Relaxed structures from a DFT study of these cases:
- N on Si's site with added H near the interface of SiO2 on Si(001) (model 3)
- N on Si's site near the interface of SiO2 on Si(001) (model 3)

They can include metastable forms and reference structures, such as a clean host or a free molecule. Learned potentials proposed many of the starting structures, and made any amorphous part.

A periodic cell (H6NO69Si132, charge +1), relaxed in r2SCAN:
208
Lattice="10.8886 0 0 0 10.8886 0 0.5359 0.1607 30.0152" pbc="T T T"
O 2.808 8.156 0.146
O 8.322 2.672 0.231
Si 1.654 7.072 0.605
Si 3.919 9.286 0.612
Si 1.274 1.226 0.704
Si 4.37 4.085 0.666
Si 7.444 7.331 0.731
Si 9.122 9.056 0.713
Si 7.239 1.547 0.764
Si 9.448 3.726 0.818
Si 2.796 5.382 1.856
Si 8.323 5.473 1.925
Si 0.075 8.174 1.944
Si 5.572 8.165 1.901
Si 2.823 10.878 1.96
Si 5.667 2.736 2.051
Si 8.287 10.802 2.062
Si 0.046 2.567 2.163
Si 4.221 6.724 3.233
Si 4.227 1.335 3.305
Si 1.479 4.037 3.305
Si 9.709 6.737 3.336
Si 1.449 9.518 3.322
Si 6.991 4.122 3.369
Si 6.833 9.513 3.367
Si 9.627 1.206 3.485
Si 2.849 8.101 4.6
Si 8.266 8.104 4.637
Si 2.852 2.684 4.656
Si 8.291 2.679 4.718
Si 0.148 5.378 4.702
Si 5.557 5.421 4.679
Si 5.527 10.869 4.728
Si 0.137 10.79 4.784
Si 1.504 1.317 6.044
Si 4.211 4.039 6.021
Si 1.516 6.754 6.017
Si 6.926 6.762 6.036
Si 9.618 9.421 6.049
Si 4.175 9.454 6.022
Si 6.916 1.327 6.063
Si 9.677 4.011 6.057
Si 0.139 2.648 7.413
Si 5.558 2.687 7.39
Si 2.859 5.392 7.386
Si 8.287 5.37 7.374
Si 5.556 8.114 7.39
Si 11.004 8.078 7.37
Si 2.835 10.82 7.384
Si 8.281 10.813 7.388
Si 4.204 1.305 8.712
Si 9.655 1.264 8.747
Si 1.515 4.01 8.741
Si 9.661 6.71 8.723
Si 1.456 9.456 8.72
Si 6.934 4.019 8.75
Si 4.213 6.744 8.763
Si 6.917 9.463 8.756
Si 8.276 2.611 10.084
Si 2.88 2.651 10.098
Si 5.58 5.372 10.113
Si 11.024 5.351 10.068
Si 2.807 8.112 10.079
Si 8.291 8.056 10.069
Si 11.02 10.8 10.114
Si 5.549 10.86 10.071
Si 1.526 1.282 11.448
Si 9.668 3.965 11.39
Si 1.489 6.696 11.431
Si 9.647 9.405 11.426
Si 4.157 9.523 11.394
Si 6.886 1.295 11.474
Si 4.251 3.984 11.479
Si 6.947 6.719 11.47
Si 5.519 8.168 12.681
Si 8.211 10.716 12.732
Si 11.075 2.667 12.755
Si 8.3 5.244 12.771
Si 2.889 5.365 12.781
Si 10.962 7.992 12.78
Si 5.581 2.655 12.924
Si 2.897 10.892 12.876
Si 9.55 1.29 13.945
Si 9.616 6.584 14.135
Si 4.291 6.765 14.058
Si 1.577 9.281 14.051
Si 6.803 9.456 14.147
Si 1.54 4.022 14.155
Si 6.977 3.996 14.299
Si 4.247 1.341 14.385
Si 11.11 10.855 14.966
Si 7.837 7.652 15.248
Si 11.066 5.335 15.536
Si 5.969 5.846 15.455
Si 2.961 8.071 15.496
Si 8.402 2.502 15.574
Si 3.072 3 15.657
Si 5.636 10.834 15.734
O 0.721 0.537 16.364
O 8.704 8.435 16.418
Si 10.088 3.599 16.763
Si 4.249 4.781 16.795
Si 1.708 6.612 16.815
O 2.299 2.424 17.029
Si 4.313 9.319 16.956
Si 7.309 1.037 17.123
Si 0.763 1.927 17.263
O 2.963 5.666 17.372
H 3.361 10.126 17.776
O 8.128 10.619 17.808
Si 8.55 9.001 17.94
O 4.954 4.008 18.034
O 0.857 7.413 17.97
H 9.589 4.011 18.097
O 6.918 2.237 18.207
N 7.302 7.932 18.631
O 0.364 1.333 18.694
Si 5.685 8.542 18.745
Si 6.32 3.648 18.821
O 7.281 4.99 18.753
Si 10.449 7.848 18.87
O 9.505 6.505 19.028
Si 7.898 6.411 19.331
O 5.77 10.065 19.351
O 4.935 7.579 19.828
Si 10.932 1.436 20.271
O 5.891 3.338 20.338
O 11.073 8.397 20.264
O 9.329 1.404 20.586
O 0.688 2.827 20.728
O 4.594 1.033 20.831
O 7.74 6.385 20.933
Si 5.565 10.643 20.851
O 0.67 10.978 20.932
O 3.299 3.267 20.957
Si 4.737 2.603 21.215
O 6.994 0.27 21.382
Si 4.655 7.847 21.416
Si 10.863 9.572 21.362
O 1.603 5.174 21.502
O 9.257 9.831 21.467
Si 8.568 0.406 21.633
Si 1.833 3.554 21.599
O 3.121 7.436 21.694
O 4.934 9.423 21.72
O 5.629 6.939 22.328
Si 7.098 6.26 22.406
Si 2.384 6.215 22.462
O 5.228 2.738 22.746
O 7.04 4.702 22.844
O 0.584 9.149 22.771
O 8.786 0.951 23.127
O 1.645 2.924 23.066
O 3.522 5.324 23.192
O 7.966 7.099 23.474
O 1.404 6.812 23.587
Si 6.225 3.586 23.695
H 2.085 3.3 23.837
Si 0.724 8.197 24.061
O 7.185 2.549 24.47
Si 8.068 1.193 24.551
Si 3.917 5.129 24.742
O 10.186 7.835 24.679
O 5.34 4.381 24.789
Si 8.704 7.283 24.9
O 7.157 10.778 24.92
O 1.604 8.957 25.159
O 2.733 4.171 25.314
O 3.99 6.561 25.458
O 9.26 1.41 25.614
O 8.738 5.826 25.616
O 5.435 8.8 25.743
O 7.97 8.391 25.823
Si 6.861 9.559 25.962
O 0.714 2.664 26.155
H 3.012 10.784 26.16
Si 4.529 7.674 26.5
Si 2.248 9.582 26.503
Si 1.981 3.555 26.609
Si 10.129 2.221 26.699
O 9.346 3.6 27.055
Si 8.936 5.169 27.081
O 3.252 8.448 27.125
O 3.047 2.62 27.377
O 6.88 10.22 27.438
O 5.186 4.187 27.471
O 1.557 4.806 27.525
O 1.075 9.976 27.548
O 5.392 6.863 27.618
O 5.322 1.472 27.752
O 10.108 6.024 27.831
O 10.349 1.197 27.941
O 7.542 5.302 27.873
Si 4.499 2.829 28.047
Si 5.969 5.445 28.155
Si 6.094 0.253 28.5
Si 0.559 5.502 28.58
Si 10.999 10.743 28.591
O 9.887 9.697 29.152
O 1.382 6.69 29.295
H 7.693 7.266 29.313
O 5.043 10.198 29.295
O 7.167 0.928 29.488
O 4.359 3.093 29.64
O 10.971 4.373 29.628
H 2.311 2.29 29.686
O 5.732 5.341 29.762
O 0.914 0.255 29.935

A periodic cell (H6NO69Si132, charge +1), relaxed in r2SCAN:
208
Lattice="10.8886 0 0 0 10.8886 0 0.5359 0.1607 30.0152" pbc="T T T"
O 2.805 8.169 0.15
O 8.318 2.684 0.238
Si 1.652 7.082 0.609
Si 3.919 9.297 0.615
Si 1.277 1.24 0.709
Si 4.377 4.089 0.67
Si 7.446 7.345 0.741
Si 9.127 9.068 0.724
Si 7.24 1.554 0.772
Si 9.444 3.738 0.826
Si 2.797 5.39 1.856
Si 8.324 5.488 1.937
Si 5.571 8.178 1.908
Si 0.078 8.185 1.956
Si 2.825 10.893 1.965
Si 5.671 2.746 2.063
Si 8.289 10.814 2.072
Si 0.042 2.576 2.169
Si 4.218 6.737 3.238
Si 4.225 1.35 3.315
Si 1.477 4.05 3.308
Si 1.45 9.535 3.33
Si 6.991 4.137 3.38
Si 9.708 6.754 3.35
Si 6.831 9.529 3.377
Si 9.624 1.222 3.497
Si 2.848 8.116 4.608
Si 2.849 2.702 4.665
Si 8.29 2.697 4.73
Si 0.149 5.393 4.711
Si 5.555 5.438 4.687
Si 8.265 8.125 4.652
Si 5.526 10.886 4.738
Si 0.137 10.807 4.793
Si 4.208 4.059 6.03
Si 1.514 6.773 6.027
Si 6.921 6.782 6.048
Si 4.172 9.472 6.032
Si 1.5 1.337 6.056
Si 6.912 1.348 6.073
Si 9.675 4.03 6.068
Si 9.616 9.447 6.064
Si 0.135 2.67 7.426
Si 5.556 2.71 7.401
Si 2.86 5.413 7.398
Si 8.284 5.391 7.384
Si 5.552 8.135 7.404
Si 11.002 8.098 7.38
Si 2.832 10.839 7.393
Si 8.277 10.843 7.404
Si 4.202 1.326 8.719
Si 9.657 6.733 8.734
Si 1.451 9.478 8.731
Si 9.644 1.302 8.77
Si 1.512 4.034 8.751
Si 6.93 4.045 8.765
Si 4.207 6.767 8.781
Si 6.916 9.486 8.767
Si 2.877 2.672 10.102
Si 8.273 2.658 10.119
Si 5.584 5.402 10.13
Si 11.023 5.379 10.078
Si 2.797 8.134 10.098
Si 8.287 8.079 10.083
Si 11.004 10.819 10.118
Si 5.547 10.883 10.079
Si 1.509 1.301 11.438
Si 9.666 4.028 11.43
Si 9.64 9.425 11.446
Si 4.159 9.542 11.402
Si 6.88 1.319 11.486
Si 4.244 4.013 11.479
Si 1.469 6.725 11.455
Si 6.949 6.751 11.496
Si 5.525 8.199 12.704
Si 8.205 10.738 12.747
Si 11.073 2.692 12.751
Si 8.33 5.338 12.838
Si 2.883 5.394 12.784
Si 10.943 8.02 12.823
Si 5.571 2.685 12.919
Si 2.87 10.9 12.856
Si 9.559 1.31 13.943
Si 1.528 4.049 14.147
Si 4.28 6.795 14.068
Si 1.579 9.291 14.077
Si 6.813 9.475 14.18
Si 4.194 1.358 14.332
Si 6.992 4.025 14.277
Si 9.596 6.702 14.281
Si 11.119 10.877 14.975
Si 5.978 5.862 15.423
Si 7.767 7.718 15.444
Si 2.944 8.065 15.538
Si 8.386 2.517 15.552
Si 3.064 3.004 15.62
Si 11.069 5.339 15.558
Si 5.542 10.858 15.672
O 0.755 0.565 16.358
Si 4.335 4.713 16.739
Si 10.075 3.593 16.761
Si 1.792 6.5 16.847
Si 7.222 1.014 17.002
O 2.305 2.465 17.014
Si 4.304 9.326 16.973
Si 0.777 1.95 17.259
O 3.07 5.584 17.343
Si 8.264 8.827 17.491
O 7.95 10.468 17.494
H 3.363 10.123 17.815
O 9.836 8.723 17.925
O 5.018 3.895 17.954
H 9.583 3.99 18.1
O 6.952 2.137 18.202
O 1.051 7.097 18.169
N 7.276 7.841 18.577
O 0.386 1.367 18.693
Si 6.348 3.555 18.802
O 7.294 4.907 18.759
Si 5.674 8.491 18.751
Si 10.582 7.612 18.87
O 9.498 6.403 19.011
Si 7.893 6.347 19.313
O 5.805 9.997 19.381
O 4.917 7.527 19.821
Si 10.927 1.355 20.265
O 5.879 3.262 20.309
O 11.016 8.263 20.276
O 9.32 1.302 20.566
O 4.598 0.967 20.844
O 0.671 2.713 20.824
O 0.657 10.858 20.847
O 7.721 6.372 20.913
Si 5.568 10.576 20.877
O 3.289 3.195 20.954
Si 4.734 2.541 21.208
Si 10.849 9.473 21.337
O 6.989 0.193 21.436
Si 4.626 7.785 21.409
O 1.581 5.08 21.548
O 9.253 9.749 21.501
Si 8.571 0.327 21.645
Si 1.838 3.462 21.643
O 3.095 7.357 21.675
O 4.901 9.359 21.726
O 5.607 6.882 22.316
Si 7.086 6.227 22.389
Si 2.372 6.146 22.474
O 5.234 2.702 22.733
O 0.619 9.085 22.738
O 7.046 4.665 22.812
O 8.817 0.908 23.123
O 1.717 2.835 23.119
O 3.53 5.277 23.198
O 7.937 7.07 23.467
O 1.41 6.76 23.607
Si 6.237 3.552 23.674
H 2.148 3.244 23.878
Si 0.724 8.155 24.046
O 7.209 2.522 24.443
Si 8.095 1.171 24.541
O 10.169 7.811 24.634
Si 3.944 5.105 24.744
O 5.364 4.348 24.779
Si 8.691 7.261 24.883
O 7.18 10.763 24.927
O 1.58 8.926 25.156
O 2.76 4.165 25.341
O 4.032 6.548 25.44
O 9.284 1.406 25.604
O 8.736 5.807 25.607
O 7.971 8.369 25.82
O 5.441 8.803 25.752
Si 6.875 9.548 25.968
H 3.002 10.755 26.133
O 0.727 2.671 26.169
Si 4.538 7.665 26.494
Si 2.239 9.557 26.489
Si 1.997 3.553 26.63
Si 10.139 2.219 26.698
O 9.346 3.591 27.056
Si 8.941 5.162 27.076
O 3.246 8.423 27.107
O 3.056 2.61 27.398
O 6.897 10.211 27.446
O 5.195 4.185 27.474
O 1.577 4.804 27.549
O 1.079 9.963 27.547
O 5.396 6.86 27.62
O 5.34 1.47 27.75
O 10.12 6.019 27.812
O 10.357 1.192 27.938
O 7.552 5.305 27.876
Si 4.514 2.824 28.053
Si 5.978 5.444 28.157
Si 6.107 0.249 28.502
Si 0.563 5.508 28.584
Si 11.013 10.742 28.59
O 9.899 9.705 29.164
O 1.374 6.703 29.302
H 7.698 7.276 29.322
O 5.048 10.2 29.294
O 7.172 0.927 29.499
O 4.382 3.086 29.648
O 10.963 4.387 29.634
H 2.315 2.321 29.706
O 5.74 5.342 29.764
O 0.938 0.265 29.925

A periodic cell (H6NO69Si132, charge +1), relaxed in r2SCAN:
208
Lattice="10.8886 0 0 0 10.8886 0 0.5359 0.1607 30.0152" pbc="T T T"
O 2.807 8.148 0.148
O 8.318 2.662 0.233
Si 1.654 7.062 0.61
Si 3.925 9.272 0.61
Si 1.272 1.216 0.695
Si 4.354 4.057 0.651
Si 7.436 7.326 0.737
Si 9.123 9.043 0.71
Si 7.237 1.531 0.761
Si 9.442 3.717 0.824
Si 2.787 5.362 1.854
Si 8.311 5.466 1.93
Si 0.068 8.161 1.95
Si 5.564 8.153 1.914
Si 5.654 2.719 2.043
Si 2.822 10.873 1.953
Si 8.28 10.789 2.063
Si 10.925 2.549 2.163
Si 4.203 6.712 3.236
Si 4.211 1.33 3.31
Si 1.46 4.029 3.308
Si 9.691 6.735 3.347
Si 1.436 9.518 3.319
Si 6.969 4.115 3.365
Si 6.819 9.51 3.376
Si 9.61 1.2 3.49
Si 2.826 8.095 4.6
Si 2.832 2.68 4.663
Si 8.267 2.674 4.719
Si 0.127 5.372 4.709
Si 5.537 5.413 4.684
Si 8.247 8.103 4.653
Si 5.507 10.865 4.736
Si 0.12 10.784 4.787
Si 4.187 4.04 6.031
Si 1.49 6.756 6.024
Si 6.896 6.76 6.047
Si 4.144 9.453 6.026
Si 1.476 1.316 6.053
Si 6.889 1.33 6.07
Si 9.647 4.01 6.063
Si 9.596 9.429 6.064
Si 10.993 2.647 7.421
Si 5.532 2.689 7.404
Si 2.833 5.395 7.395
Si 8.255 5.368 7.385
Si 5.517 8.113 7.397
Si 10.977 8.078 7.383
Si 2.803 10.818 7.394
Si 8.251 10.824 7.403
Si 4.169 1.31 8.718
Si 1.478 4.016 8.744
Si 9.624 6.714 8.733
Si 1.419 9.461 8.738
Si 9.612 1.285 8.774
Si 6.901 4.025 8.773
Si 4.174 6.749 8.785
Si 6.877 9.468 8.756
Si 8.242 2.638 10.133
Si 2.839 2.658 10.098
Si 5.549 5.383 10.136
Si 10.986 5.355 10.076
Si 2.762 8.115 10.108
Si 8.238 8.058 10.072
Si 10.963 10.8 10.126
Si 5.514 10.864 10.076
Si 1.469 1.293 11.438
Si 9.633 4.016 11.445
Si 9.572 9.408 11.437
Si 4.13 9.526 11.406
Si 6.84 1.295 11.494
Si 4.201 3.998 11.483
Si 1.421 6.704 11.457
Si 6.914 6.731 11.503
Si 5.497 8.185 12.713
Si 11.04 2.681 12.768
Si 2.841 5.382 12.791
Si 10.851 7.983 12.799
Si 8.151 10.711 12.77
Si 2.832 10.889 12.845
Si 5.53 2.668 12.92
Si 8.289 5.321 12.858
Si 9.5 1.305 13.947
Si 1.476 9.285 13.995
Si 4.233 6.796 14.069
Si 1.495 4.042 14.169
Si 6.766 9.442 14.226
Si 4.152 1.345 14.335
Si 6.942 4.007 14.29
Si 9.536 6.689 14.322
Si 11.059 10.867 14.956
Si 5.928 5.852 15.432
Si 7.699 7.685 15.521
Si 2.807 8.072 15.451
Si 8.328 2.483 15.573
Si 3.047 3 15.635
Si 11.022 5.322 15.585
Si 5.474 10.835 15.694
O 0.766 0.544 16.316
Si 10.04 3.551 16.762
Si 4.314 4.715 16.756
Si 1.758 6.503 16.839
Si 4.048 9.39 16.906
Si 7.166 0.964 17.032
O 2.286 2.451 17.026
Si 0.76 1.918 17.236
O 3.036 5.586 17.329
Si 8.202 8.781 17.597
O 7.877 10.421 17.56
O 4.845 8.217 17.774
H 3.175 10.191 17.803
O 5.019 3.947 17.999
O 9.799 8.707 17.952
H 9.579 3.918 18.12
O 6.898 2.108 18.213
O 1.086 7.168 18.167
O 0.367 1.311 18.661
Si 6.352 3.545 18.817
O 7.35 4.862 18.78
N 7.336 7.78 18.79
Si 10.606 7.627 18.883
O 9.595 6.351 19.009
Si 5.729 8.328 19.147
Si 8.01 6.258 19.379
O 5.764 9.962 19.404
Si 10.935 1.394 20.237
O 5.899 3.264 20.332
O 11.016 8.297 20.293
O 9.332 1.395 20.557
O 0.713 2.77 20.714
O 4.565 0.976 20.832
Si 5.569 10.613 20.883
O 0.641 10.906 20.868
O 3.316 3.224 20.956
O 7.917 6.187 20.981
Si 4.742 2.543 21.217
Si 4.855 7.825 21.297
Si 10.803 9.525 21.331
O 6.982 0.315 21.374
O 1.649 5.147 21.448
O 3.323 7.288 21.405
O 9.203 9.815 21.416
Si 8.561 0.407 21.605
Si 1.845 3.524 21.578
O 4.989 9.391 21.801
O 5.763 6.875 22.243
Si 2.518 6.205 22.315
Si 7.205 6.162 22.424
O 5.247 2.672 22.742
O 0.479 9.169 22.78
O 7.076 4.626 22.904
O 8.808 0.943 23.101
O 1.638 2.932 23.057
O 3.598 5.308 23.129
O 1.603 6.93 23.414
O 8.044 7.037 23.484
Si 6.227 3.511 23.717
H 2.039 3.346 23.831
Si 0.78 8.179 24.01
Si 8.11 1.153 24.54
O 7.18 2.477 24.501
Si 3.93 5.113 24.694
O 10.318 7.622 24.668
O 5.312 4.297 24.792
Si 8.79 7.21 24.907
O 7.233 10.72 24.911
O 1.619 8.961 25.127
O 2.697 4.222 25.278
O 4.048 6.545 25.403
O 9.312 1.389 25.587
O 8.728 5.762 25.638
O 5.542 8.731 25.724
O 8.106 8.374 25.807
Si 6.955 9.506 25.958
O 0.738 2.666 26.15
H 3.024 10.775 26.15
Si 4.587 7.638 26.465
Si 2.279 9.557 26.477
Si 2.01 3.557 26.588
Si 10.163 2.192 26.691
O 9.36 3.55 27.079
Si 8.958 5.122 27.104
O 3.309 8.429 27.067
O 3.104 2.612 27.302
O 6.928 10.177 27.433
O 5.263 4.138 27.465
O 1.115 9.919 27.55
O 1.606 4.771 27.562
O 5.42 6.814 27.595
O 5.341 1.423 27.743
O 10.146 5.988 27.809
O 10.393 1.152 27.917
O 7.586 5.277 27.929
Si 4.536 2.795 28.02
Si 6.002 5.41 28.161
Si 6.125 0.21 28.488
Si 0.585 5.479 28.588
Si 11.033 10.7 28.58
O 9.908 9.671 29.148
O 1.389 6.682 29.296
H 7.673 7.268 29.32
O 5.075 10.155 29.288
O 7.185 0.903 29.48
O 4.355 3.07 29.61
O 10.973 4.367 29.642
H 2.294 2.288 29.673
O 5.72 5.322 29.761
O 0.939 0.225 29.926

A periodic cell (H6NO69Si132, charge +1), relaxed in r2SCAN:
208
Lattice="10.8886 0 0 0 10.8886 0 0.5359 0.1607 30.0152" pbc="T T T"
O 2.799 8.168 0.147
O 8.312 2.679 0.232
Si 1.654 7.073 0.604
Si 3.914 9.296 0.608
Si 1.263 1.24 0.688
Si 4.376 4.063 0.659
Si 7.435 7.339 0.733
Si 9.128 9.049 0.72
Si 7.241 1.541 0.766
Si 9.431 3.728 0.842
Si 2.797 5.379 1.842
Si 2.814 0.011 1.947
Si 8.309 5.487 1.935
Si 5.563 8.18 1.903
Si 0.075 8.176 1.951
Si 5.667 2.734 2.057
Si 8.292 10.807 2.064
Si 10.919 2.561 2.171
Si 4.204 6.742 3.227
Si 4.207 1.357 3.305
Si 1.462 4.054 3.295
Si 9.691 6.76 3.346
Si 1.436 9.546 3.315
Si 6.972 4.143 3.372
Si 6.819 9.537 3.367
Si 9.607 1.222 3.5
Si 2.833 8.132 4.592
Si 8.252 8.139 4.645
Si 2.837 2.717 4.655
Si 8.275 2.71 4.722
Si 0.137 5.404 4.7
Si 5.541 5.452 4.678
Si 5.512 10.9 4.725
Si 0.127 10.815 4.788
Si 1.481 1.358 6.045
Si 4.188 4.083 6.021
Si 1.494 6.796 6.011
Si 6.901 6.803 6.038
Si 4.149 9.496 6.015
Si 6.889 1.371 6.062
Si 9.656 4.051 6.056
Si 9.598 9.467 6.058
Si 5.539 2.74 7.391
Si 11.006 2.697 7.412
Si 2.841 5.446 7.384
Si 8.267 5.419 7.373
Si 10.985 8.123 7.372
Si 5.528 8.167 7.384
Si 2.815 10.868 7.382
Si 8.258 10.873 7.391
Si 4.177 1.368 8.706
Si 1.486 4.073 8.733
Si 9.632 6.768 8.724
Si 1.428 9.515 8.72
Si 6.885 9.524 8.745
Si 9.619 1.341 8.756
Si 6.908 4.082 8.755
Si 4.181 6.812 8.764
Si 2.856 2.727 10.085
Si 8.256 2.703 10.112
Si 11 5.418 10.066
Si 5.564 5.459 10.107
Si 8.252 8.121 10.061
Si 2.774 8.178 10.092
Si 5.526 10.929 10.061
Si 10.976 10.86 10.102
Si 1.479 1.358 11.407
Si 9.641 4.084 11.429
Si 1.433 6.774 11.444
Si 9.589 9.476 11.419
Si 4.141 9.593 11.388
Si 6.852 1.369 11.471
Si 4.215 4.093 11.454
Si 6.923 6.8 11.488
Si 11.056 2.747 12.737
Si 5.509 8.257 12.698
Si 8.169 10.788 12.743
Si 2.845 0.079 12.817
Si 8.304 5.399 12.842
Si 2.86 5.466 12.783
Si 10.87 8.059 12.787
Si 5.558 2.78 12.874
Si 9.517 1.382 13.92
Si 1.499 9.363 13.979
Si 1.503 4.111 14.135
Si 4.247 6.888 14.073
Si 6.786 9.526 14.195
Si 4.164 1.48 14.256
Si 6.963 4.093 14.282
Si 9.547 6.769 14.306
Si 11.079 10.95 14.923
Si 5.947 5.939 15.429
Si 11.039 5.389 15.547
Si 7.72 7.783 15.516
Si 2.832 8.185 15.464
Si 5.513 0.12 15.582
Si 8.377 2.576 15.554
Si 3.056 3.09 15.604
O 0.768 0.629 16.288
Si 4.318 4.801 16.738
Si 10.079 3.631 16.775
Si 1.759 6.58 16.803
Si 4.051 9.665 16.797
Si 7.189 1.078 16.991
O 2.315 2.516 16.994
Si 0.795 1.978 17.244
O 3.047 5.685 17.299
Si 8.218 8.882 17.596
O 7.818 10.514 17.59
O 5.012 8.696 17.71
H 3.149 10.469 17.666
O 4.988 4.008 17.979
O 9.81 8.795 17.978
H 9.58 4.027 18.111
O 1.019 7.163 18.124
O 6.906 2.219 18.161
O 0.462 1.322 18.663
Si 6.324 3.631 18.803
O 7.289 4.97 18.79
N 7.342 7.941 18.787
Si 10.577 7.656 18.883
O 9.51 6.435 19.062
Si 5.771 8.579 19.136
Si 7.911 6.383 19.405
O 5.031 7.434 20.031
Si 10.99 1.299 20.235
O 5.87 3.26 20.295
O 11.093 8.252 20.284
O 9.382 1.212 20.5
O 4.739 0.835 20.638
Si 5.612 10.352 20.738
O 0.695 2.67 20.802
O 0.743 10.827 20.855
O 3.318 2.992 20.987
O 7.713 6.321 20.998
Si 4.798 2.386 21.15
O 7.08 10.88 21.164
Si 10.947 9.444 21.367
O 1.673 5.006 21.485
Si 8.606 0.244 21.564
Si 1.877 3.381 21.634
Si 4.662 7.737 21.59
O 9.358 9.7 21.56
O 3.115 7.332 21.788
O 4.93 9.331 21.843
Si 2.379 6.067 22.481
Si 7.097 6.154 22.479
O 5.627 6.838 22.519
O 5.334 2.503 22.675
O 0.72 9.033 22.761
O 7.033 4.582 22.86
O 8.698 0.902 23.025
O 1.683 2.811 23.125
O 3.53 5.192 23.202
O 7.999 6.991 23.513
O 1.358 6.639 23.589
Si 6.23 3.423 23.668
H 2.096 3.228 23.89
Si 0.763 8.073 24.053
Si 8.103 1.106 24.508
O 7.2 2.445 24.502
Si 3.946 5.025 24.746
O 10.201 7.801 24.663
O 5.304 4.172 24.758
Si 8.741 7.207 24.925
O 7.242 10.673 24.92
O 1.657 8.793 25.167
O 2.723 4.149 25.353
O 4.099 6.468 25.434
O 9.349 1.353 25.506
O 8.789 5.743 25.624
O 5.478 8.744 25.74
O 8.005 8.295 25.871
Si 6.911 9.483 25.978
H 3.029 10.672 26.133
O 0.749 2.617 26.172
Si 4.589 7.599 26.484
Si 2.281 9.466 26.497
Si 2.009 3.502 26.645
Si 10.156 2.146 26.653
O 9.357 3.506 27.042
Si 8.973 5.082 27.085
O 3.3 8.346 27.119
O 3.09 2.556 27.375
O 6.912 10.17 27.446
O 5.219 4.152 27.465
O 1.109 9.877 27.543
O 1.608 4.73 27.602
O 5.461 6.816 27.611
O 5.376 1.444 27.736
O 10.148 5.947 27.814
O 10.35 1.097 27.876
O 7.59 5.231 27.894
Si 4.54 2.789 28.04
Si 6.016 5.396 28.158
Si 6.125 0.219 28.495
Si 0.587 5.466 28.605
Si 11.033 10.68 28.562
O 9.919 9.657 29.157
O 1.384 6.686 29.294
H 7.688 7.27 29.314
O 5.05 10.186 29.285
O 7.186 0.896 29.497
O 4.39 3.057 29.633
H 2.293 2.347 29.702
O 10.979 4.373 29.676
O 5.756 5.309 29.762
O 0.953 0.258 29.883
